{"compound": "HI* dissociation into H* and I* on CH3-covered Ru(0001) (CH3 coverage 6.9 nm⁻²)", "system": "1.02 nm² cell", "method": "RPBE//rev-vdW-DF2", "remark": "not checked against measurements", "energy change of the surface reaction, each species adsorbed on its own [eV]": -1.49}